First-principles data

[r2SCAN+SOC] C2H6BiN9OS in No. 2, free holes: thermoelectric power at 900 K and a carrier density of 1e+18 cm⁻³ = 736 μV K⁻¹, thermoelectric power at 900 K and a carrier density of 1e+19 cm⁻³ = 538 μV K⁻¹, thermoelectric power at 900 K and a carrier density of 1e+20 cm⁻³ = 339 μV K⁻¹, thermoelectric power at 900 K and a carrier density of 1e+21 cm⁻³ = 139 μV K⁻¹
[HSE06+SOC] In3CuP2Te2 in No. 115, free holes: thermoelectric power at 900 K and a carrier density of 1e+18 cm⁻³ = 374 μV K⁻¹, thermoelectric power at 900 K and a carrier density of 1e+19 cm⁻³ = 415 μV K⁻¹, thermoelectric power at 900 K and a carrier density of 1e+20 cm⁻³ = 243 μV K⁻¹, thermoelectric power at 900 K and a carrier density of 1e+21 cm⁻³ = 108 μV K⁻¹
[HSE06+SOC] ZnMgSrF6 in No. 163, free holes (remark: The holes are so heavy that they may hop rather than move in bands, which the calculation assumes): thermoelectric power at 900 K and a carrier density of 1e+18 cm⁻³ = 898 μV K⁻¹, thermoelectric power at 900 K and a carrier density of 1e+19 cm⁻³ = 700 μV K⁻¹, thermoelectric power at 900 K and a carrier density of 1e+20 cm⁻³ = 501 μV K⁻¹, thermoelectric power at 900 K and a carrier density of 1e+21 cm⁻³ = 302 μV K⁻¹
[HSE06+SOC] Sc2Ti2O7 in C2/m, electrons: thermoelectric power at 900 K and a carrier density of 1e+18 cm⁻³ = -843 μV K⁻¹, thermoelectric power at 900 K and a carrier density of 1e+19 cm⁻³ = -644 μV K⁻¹, thermoelectric power at 900 K and a carrier density of 1e+20 cm⁻³ = -446 μV K⁻¹, thermoelectric power at 900 K and a carrier density of 1e+21 cm⁻³ = -249 μV K⁻¹
[HSE06+SOC] HgMgTe2 in No. 31, electrons in the conduction band: thermoelectric power at 900 K and a carrier density of 1e+18 cm⁻³ = -370 μV K⁻¹, thermoelectric power at 900 K and a carrier density of 1e+19 cm⁻³ = -187 μV K⁻¹, thermoelectric power at 900 K and a carrier density of 1e+20 cm⁻³ = -73 μV K⁻¹
[r2SCAN+SOC] MgCu2SiSeS3 in No. 8, free holes: thermoelectric power at 900 K and a carrier density of 1e+18 cm⁻³ = 807 μV K⁻¹, thermoelectric power at 900 K and a carrier density of 1e+19 cm⁻³ = 609 μV K⁻¹, thermoelectric power at 900 K and a carrier density of 1e+20 cm⁻³ = 412 μV K⁻¹, thermoelectric power at 900 K and a carrier density of 1e+21 cm⁻³ = 223 μV K⁻¹
[HSE06+SOC] Ca3Sr2P4 in No. 14, free holes: thermoelectric power at 900 K and a carrier density of 1e+18 cm⁻³ = 732 μV K⁻¹, thermoelectric power at 900 K and a carrier density of 1e+19 cm⁻³ = 540 μV K⁻¹, thermoelectric power at 900 K and a carrier density of 1e+20 cm⁻³ = 343 μV K⁻¹, thermoelectric power at 900 K and a carrier density of 1e+21 cm⁻³ = 152 μV K⁻¹
[HSE06+SOC] Ba4MgSi2N6 in Fddd, holes: thermoelectric power at 900 K and a carrier density of 1e+18 cm⁻³ = 790 μV K⁻¹, thermoelectric power at 900 K and a carrier density of 1e+19 cm⁻³ = 591 μV K⁻¹, thermoelectric power at 900 K and a carrier density of 1e+20 cm⁻³ = 393 μV K⁻¹, thermoelectric power at 900 K and a carrier density of 1e+21 cm⁻³ = 192 μV K⁻¹
[r2SCAN+SOC] CsK(ClO4)2 in R-3m, holes (remark: The holes are so heavy that they may hop rather than move in bands, which the calculation assumes): thermoelectric power at 900 K and a carrier density of 1e+18 cm⁻³ = 918 μV K⁻¹, thermoelectric power at 900 K and a carrier density of 1e+19 cm⁻³ = 719 μV K⁻¹, thermoelectric power at 900 K and a carrier density of 1e+20 cm⁻³ = 521 μV K⁻¹, thermoelectric power at 900 K and a carrier density of 1e+21 cm⁻³ = 322 μV K⁻¹
[r2SCAN+SOC] Bi3O2S3 in No. 139, electrons in the conduction band (remark: The undoped crystal's own electrons and holes change the coefficient by 10 μV/K or more up to 10¹⁹ per cm³ at 300 K, up to 10¹⁹ at 600 K and up to 10²⁰ at 900 K, and the second set's often at heavier doping and lower temperature too. Those values hang on the gap, and on giving electrons and holes the same relaxation time. r2SCAN usually makes a gap too narrow. HSE06 gives these bands a gap of 0.36 eV): thermoelectric power at 900 K and a carrier density of 1e+18 cm⁻³ = -81 μV K⁻¹, thermoelectric power at 900 K and a carrier density of 1e+19 cm⁻³ = -85 μV K⁻¹, thermoelectric power at 900 K and a carrier density of 1e+20 cm⁻³ = -105 μV K⁻¹
[HSE06+SOC] KNaTeO3·3H2O in No. 159, free holes: thermoelectric power at 900 K and a carrier density of 1e+18 cm⁻³ = 798 μV K⁻¹, thermoelectric power at 900 K and a carrier density of 1e+19 cm⁻³ = 599 μV K⁻¹, thermoelectric power at 900 K and a carrier density of 1e+20 cm⁻³ = 400 μV K⁻¹, thermoelectric power at 900 K and a carrier density of 1e+21 cm⁻³ = 196 μV K⁻¹
[r2SCAN+SOC] Au2Ba4AsP in No. 10, free holes (remark: The undoped crystal's own electrons and holes change the coefficient by 10 μV/K or more up to 10¹⁹ per cm³ at 600 K and up to 10²⁰ at 900 K, and the second set's often at heavier doping and lower temperature too. Those values, of which some even have their sign reversed, hang on the gap, and on giving electrons and holes the same relaxation time. r2SCAN usually makes a gap too narrow. HSE06 gives these bands a gap of 0.93 eV): thermoelectric power at 900 K and a carrier density of 1e+18 cm⁻³ = -395 μV K⁻¹, thermoelectric power at 900 K and a carrier density of 1e+19 cm⁻³ = -318 μV K⁻¹, thermoelectric power at 900 K and a carrier density of 1e+20 cm⁻³ = 381 μV K⁻¹, thermoelectric power at 900 K and a carrier density of 1e+21 cm⁻³ = 280 μV K⁻¹
[HSE06+SOC] InBi2YO6 in No. 14, free holes: thermoelectric power at 900 K and a carrier density of 1e+18 cm⁻³ = 817 μV K⁻¹, thermoelectric power at 900 K and a carrier density of 1e+19 cm⁻³ = 619 μV K⁻¹, thermoelectric power at 900 K and a carrier density of 1e+20 cm⁻³ = 420 μV K⁻¹, thermoelectric power at 900 K and a carrier density of 1e+21 cm⁻³ = 219 μV K⁻¹
[r2SCAN+SOC] Pt3Zn2O8 in No. 12, electrons in the conduction band: thermoelectric power at 900 K and a carrier density of 1e+18 cm⁻³ = -764 μV K⁻¹, thermoelectric power at 900 K and a carrier density of 1e+19 cm⁻³ = -566 μV K⁻¹, thermoelectric power at 900 K and a carrier density of 1e+20 cm⁻³ = -368 μV K⁻¹, thermoelectric power at 900 K and a carrier density of 1e+21 cm⁻³ = -172 μV K⁻¹
[r2SCAN+SOC] silver bismuth tungstate in No. 12, free holes (remark: The holes are so heavy that they may hop rather than move in bands, which the calculation assumes): thermoelectric power at 900 K and a carrier density of 1e+18 cm⁻³ = 802 μV K⁻¹, thermoelectric power at 900 K and a carrier density of 1e+19 cm⁻³ = 604 μV K⁻¹, thermoelectric power at 900 K and a carrier density of 1e+20 cm⁻³ = 406 μV K⁻¹, thermoelectric power at 900 K and a carrier density of 1e+21 cm⁻³ = 207 μV K⁻¹
[HSE06+SOC] langasite-type CTAS, free holes: thermoelectric power at 900 K and a carrier density of 1e+18 cm⁻³ = 840 μV K⁻¹, thermoelectric power at 900 K and a carrier density of 1e+19 cm⁻³ = 642 μV K⁻¹, thermoelectric power at 900 K and a carrier density of 1e+20 cm⁻³ = 443 μV K⁻¹, thermoelectric power at 900 K and a carrier density of 1e+21 cm⁻³ = 245 μV K⁻¹
[HSE06+SOC] Zn4B6O13 in No. 217, electrons in the conduction band: thermoelectric power at 900 K and a carrier density of 1e+18 cm⁻³ = -583 μV K⁻¹, thermoelectric power at 900 K and a carrier density of 1e+19 cm⁻³ = -386 μV K⁻¹, thermoelectric power at 900 K and a carrier density of 1e+20 cm⁻³ = -197 μV K⁻¹, thermoelectric power at 900 K and a carrier density of 1e+21 cm⁻³ = -58 μV K⁻¹
[r2SCAN+SOC] BaBOF3 in No. 14, electrons in the conduction band: thermoelectric power at 900 K and a carrier density of 1e+18 cm⁻³ = -646 μV K⁻¹, thermoelectric power at 900 K and a carrier density of 1e+19 cm⁻³ = -450 μV K⁻¹, thermoelectric power at 900 K and a carrier density of 1e+20 cm⁻³ = -269 μV K⁻¹, thermoelectric power at 900 K and a carrier density of 1e+21 cm⁻³ = -149 μV K⁻¹
[HSE06+SOC] V2PdO6 in No. 15, electrons in the conduction band: thermoelectric power at 900 K and a carrier density of 1e+18 cm⁻³ = -743 μV K⁻¹, thermoelectric power at 900 K and a carrier density of 1e+19 cm⁻³ = -545 μV K⁻¹, thermoelectric power at 900 K and a carrier density of 1e+20 cm⁻³ = -348 μV K⁻¹, thermoelectric power at 900 K and a carrier density of 1e+21 cm⁻³ = -162 μV K⁻¹
[r2SCAN+SOC] CaSr3O4 in No. 65, electrons in the conduction band: thermoelectric power at 900 K and a carrier density of 1e+18 cm⁻³ = -663 μV K⁻¹, thermoelectric power at 900 K and a carrier density of 1e+19 cm⁻³ = -465 μV K⁻¹, thermoelectric power at 900 K and a carrier density of 1e+20 cm⁻³ = -271 μV K⁻¹, thermoelectric power at 900 K and a carrier density of 1e+21 cm⁻³ = -105 μV K⁻¹
[HSE06+SOC] TiGeO4 in P21/c, electrons: thermoelectric power at 900 K and a carrier density of 1e+18 cm⁻³ = -723 μV K⁻¹, thermoelectric power at 900 K and a carrier density of 1e+19 cm⁻³ = -525 μV K⁻¹, thermoelectric power at 900 K and a carrier density of 1e+20 cm⁻³ = -332 μV K⁻¹, thermoelectric power at 900 K and a carrier density of 1e+21 cm⁻³ = -174 μV K⁻¹
[HSE06+SOC] selenium disulfide in No. 5, electrons in the conduction band: thermoelectric power at 900 K and a carrier density of 1e+18 cm⁻³ = -739 μV K⁻¹, thermoelectric power at 900 K and a carrier density of 1e+19 cm⁻³ = -541 μV K⁻¹, thermoelectric power at 900 K and a carrier density of 1e+20 cm⁻³ = -349 μV K⁻¹, thermoelectric power at 900 K and a carrier density of 1e+21 cm⁻³ = -186 μV K⁻¹
[HSE06+SOC] Bi2GeSe4 in No. 160, electrons in the conduction band: thermoelectric power at 900 K and a carrier density of 1e+18 cm⁻³ = 1 μV K⁻¹, thermoelectric power at 900 K and a carrier density of 1e+19 cm⁻³ = -9 μV K⁻¹, thermoelectric power at 900 K and a carrier density of 1e+20 cm⁻³ = -83 μV K⁻¹, thermoelectric power at 900 K and a carrier density of 1e+21 cm⁻³ = -90 μV K⁻¹
[r2SCAN+SOC] BaNb2O11P2 in No. 166, free holes: thermoelectric power at 900 K and a carrier density of 1e+18 cm⁻³ = 826 μV K⁻¹, thermoelectric power at 900 K and a carrier density of 1e+19 cm⁻³ = 628 μV K⁻¹, thermoelectric power at 900 K and a carrier density of 1e+20 cm⁻³ = 429 μV K⁻¹, thermoelectric power at 900 K and a carrier density of 1e+21 cm⁻³ = 230 μV K⁻¹
[r2SCAN+SOC] Ag2GeTeO6 in No. 146, free holes (remark: The undoped crystal's own electrons and holes change the coefficient by 10 μV/K or more up to 10¹⁸ per cm³ at 600 K and up to 10¹⁹ at 900 K, and the second set's often at heavier doping and lower temperature too. Those values, of which some even have their sign reversed, hang on the gap, and on giving electrons and holes the same relaxation time. r2SCAN usually makes a gap too narrow. HSE06 gives these bands a gap of 1.97 eV): thermoelectric power at 900 K and a carrier density of 1e+18 cm⁻³ = -270 μV K⁻¹, thermoelectric power at 900 K and a carrier density of 1e+19 cm⁻³ = 439 μV K⁻¹, thermoelectric power at 900 K and a carrier density of 1e+20 cm⁻³ = 440 μV K⁻¹, thermoelectric power at 900 K and a carrier density of 1e+21 cm⁻³ = 243 μV K⁻¹
[HSE] TmNiSb in F-43m, electrons: thermoelectric power at 900 K and a carrier density of 1e+18 cm⁻³ = 42 μV K⁻¹, thermoelectric power at 900 K and a carrier density of 1e+19 cm⁻³ = -83 μV K⁻¹, thermoelectric power at 900 K and a carrier density of 1e+20 cm⁻³ = -287 μV K⁻¹, thermoelectric power at 900 K and a carrier density of 1e+21 cm⁻³ = -124 μV K⁻¹
[HSE06+SOC] Sn3As2Te2S4 in No. 166, electrons in the conduction band: thermoelectric power at 900 K and a carrier density of 1e+18 cm⁻³ = 23 μV K⁻¹, thermoelectric power at 900 K and a carrier density of 1e+19 cm⁻³ = -51 μV K⁻¹, thermoelectric power at 900 K and a carrier density of 1e+20 cm⁻³ = -174 μV K⁻¹
[r2SCAN+SOC] W2Ca2SrBa3O12 in No. 1, free holes: thermoelectric power at 900 K and a carrier density of 1e+18 cm⁻³ = 864 μV K⁻¹, thermoelectric power at 900 K and a carrier density of 1e+19 cm⁻³ = 666 μV K⁻¹, thermoelectric power at 900 K and a carrier density of 1e+20 cm⁻³ = 467 μV K⁻¹, thermoelectric power at 900 K and a carrier density of 1e+21 cm⁻³ = 270 μV K⁻¹
[HSE06+SOC] Y2AgCuO4 in P-6m2, holes: thermoelectric power at 900 K and a carrier density of 1e+18 cm⁻³ = 801 μV K⁻¹, thermoelectric power at 900 K and a carrier density of 1e+19 cm⁻³ = 603 μV K⁻¹, thermoelectric power at 900 K and a carrier density of 1e+20 cm⁻³ = 404 μV K⁻¹, thermoelectric power at 900 K and a carrier density of 1e+21 cm⁻³ = 207 μV K⁻¹
[r2SCAN+SOC] RhNbGe in No. 216, free holes (remark: The undoped crystal's own electrons and holes change the coefficient by 10 μV/K or more up to 10¹⁹ per cm³ at 900 K, and the second set's often at heavier doping and lower temperature too. Those values hang on the gap, and on giving electrons and holes the same relaxation time. HSE06 gives these bands a gap of 1.33 eV): thermoelectric power at 900 K and a carrier density of 1e+18 cm⁻³ = 190 μV K⁻¹, thermoelectric power at 900 K and a carrier density of 1e+19 cm⁻³ = 595 μV K⁻¹, thermoelectric power at 900 K and a carrier density of 1e+20 cm⁻³ = 418 μV K⁻¹, thermoelectric power at 900 K and a carrier density of 1e+21 cm⁻³ = 238 μV K⁻¹
[r2SCAN+SOC] Cd(C2H6OS)2(SCN)2 in No. 2, free holes: thermoelectric power at 900 K and a carrier density of 1e+18 cm⁻³ = 814 μV K⁻¹, thermoelectric power at 900 K and a carrier density of 1e+19 cm⁻³ = 616 μV K⁻¹, thermoelectric power at 900 K and a carrier density of 1e+20 cm⁻³ = 417 μV K⁻¹, thermoelectric power at 900 K and a carrier density of 1e+21 cm⁻³ = 219 μV K⁻¹
[r2SCAN+SOC] Mg2Ta2O7 in P-1, holes: thermoelectric power at 900 K and a carrier density of 1e+18 cm⁻³ = 849 μV K⁻¹, thermoelectric power at 900 K and a carrier density of 1e+19 cm⁻³ = 651 μV K⁻¹, thermoelectric power at 900 K and a carrier density of 1e+20 cm⁻³ = 453 μV K⁻¹, thermoelectric power at 900 K and a carrier density of 1e+21 cm⁻³ = 259 μV K⁻¹